First-principles data

- K2UCl5 (space group Pnma): r2SCAN+U shifted to the HSE06 gap E_onset (direct absorption, α = 1/μm) 3.24 eV, calculated blueshift of the absorption onset from the bandgap 0.02 eV, E_onset (direct absorption, α = 10/μm) 3.84 eV, optical absorption coefficient for vertical transitions at a wavelength of 589 nm 0.00 per μm, limiting efficiency of a 0.5-micrometre-thick solar cell based on the direct absorption spectrum 2.6 %
- C4H8BNaO4 (space group C2/c): r2SCAN+rVV10 shifted to the HSE06 gap E_onset (direct absorption, α = 1/μm) 7.08 eV, calculated blueshift of the absorption onset from the bandgap 0.91 eV, E_onset (direct absorption, α = 10/μm) 8.06 eV, optical absorption coefficient for vertical transitions at a wavelength of 589 nm 0.00 per μm, limiting efficiency of a 0.5-micrometre-thick solar cell based on the direct absorption spectrum 0.0 %
- RbCrMo2O8 (space group P-3): r2SCAN+U shifted to the HSE06 gap E_onset (direct absorption, α = 1/μm) 4.47 eV, calculated blueshift of the absorption onset from the bandgap 0.32 eV, E_onset (direct absorption, α = 10/μm) 4.48 eV, optical absorption coefficient for vertical transitions at a wavelength of 589 nm 0.00 per μm, limiting efficiency of a 0.5-micrometre-thick solar cell based on the direct absorption spectrum 0.0 %
- Rb3CeU2O9 (space group P3m1): r2SCAN+U shifted to the HSE06 gap E_onset (direct absorption, α = 1/μm) 4.17 eV, calculated blueshift of the absorption onset from the bandgap 1.31 eV, E_onset (direct absorption, α = 10/μm) 4.23 eV, optical absorption coefficient for vertical transitions at a wavelength of 589 nm 0.00 per μm, limiting efficiency of a 0.5-micrometre-thick solar cell based on the direct absorption spectrum 0.2 %
- Na3Ca(CO3)(PO4) (space group P21/m): r2SCAN shifted to the HSE06 gap E_onset (direct absorption, α = 1/μm) 7.49 eV, calculated blueshift of the absorption onset from the bandgap 1.29 eV, E_onset (direct absorption, α = 10/μm) 8.03 eV, optical absorption coefficient for vertical transitions at a wavelength of 589 nm 0.00 per μm, limiting efficiency of a 0.5-micrometre-thick solar cell based on the direct absorption spectrum 0.0 %
- SrCaBiSbO6 (space group P222): r2SCAN shifted to the HSE06 gap E_onset (direct absorption, α = 1/μm) 3.87 eV, calculated blueshift of the absorption onset from the bandgap 0.67 eV, E_onset (direct absorption, α = 10/μm) 4.11 eV, optical absorption coefficient for vertical transitions at a wavelength of 589 nm 0.00 per μm, limiting efficiency of a 0.5-micrometre-thick solar cell based on the direct absorption spectrum 0.1 %
- SrMg2Ga2N4 (space group Cm): r2SCAN shifted to the HSE06 gap E_onset (direct absorption, α = 1/μm) 3.03 eV, calculated blueshift of the absorption onset from the bandgap 0.04 eV, E_onset (direct absorption, α = 10/μm) 3.92 eV, optical absorption coefficient for vertical transitions at a wavelength of 589 nm 0.00 per μm, limiting efficiency of a 0.5-micrometre-thick solar cell based on the direct absorption spectrum 4.2 %
- TlSrAlF6 (space group Imma): r2SCAN shifted to the HSE06 gap E_onset (direct absorption, α = 1/μm) 6.61 eV, calculated blueshift of the absorption onset from the bandgap 0.15 eV, E_onset (direct absorption, α = 10/μm) 6.71 eV, optical absorption coefficient for vertical transitions at a wavelength of 589 nm 0.00 per μm, limiting efficiency of a 0.5-micrometre-thick solar cell based on the direct absorption spectrum 0.0 %
- Mn(VO)2(PO4)2 (space group P21/c): r2SCAN+U shifted to the HSE06 gap E_onset (direct absorption, α = 1/μm) 3.17 eV, calculated blueshift of the absorption onset from the bandgap 0.06 eV, E_onset (direct absorption, α = 10/μm) 3.62 eV, optical absorption coefficient for vertical transitions at a wavelength of 589 nm 0.00 per μm, limiting efficiency of a 0.5-micrometre-thick solar cell based on the direct absorption spectrum 2.9 %
- Tl2UO2Cl4 (space group C2/m): r2SCAN+rVV10 shifted to the HSE06 gap E_onset (direct absorption, α = 1/μm) 3.74 eV, calculated blueshift of the absorption onset from the bandgap 0.26 eV, E_onset (direct absorption, α = 10/μm) 3.99 eV, optical absorption coefficient for vertical transitions at a wavelength of 589 nm 0.00 per μm, limiting efficiency of a 0.5-micrometre-thick solar cell based on the direct absorption spectrum 0.6 %
- Cs2HfBr4Cl2 (space group C2/m): r2SCAN+rVV10 shifted to the HSE06 gap E_onset (direct absorption, α = 1/μm) 4.70 eV, calculated blueshift of the absorption onset from the bandgap 0.19 eV, E_onset (direct absorption, α = 10/μm) 4.76 eV, optical absorption coefficient for vertical transitions at a wavelength of 589 nm 0.00 per μm, limiting efficiency of a 0.5-micrometre-thick solar cell based on the direct absorption spectrum 0.0 %
- blödite-type Na2Mn(SO4)2·4H2O: r2SCAN+U shifted to the HSE06 gap E_onset (direct absorption, α = 1/μm) 7.47 eV, calculated blueshift of the absorption onset from the bandgap 1.87 eV, E_onset (direct absorption, α = 10/μm) 8.81 eV, optical absorption coefficient for vertical transitions at a wavelength of 589 nm 0.00 per μm, limiting efficiency of a 0.5-micrometre-thick solar cell based on the direct absorption spectrum 0.0 %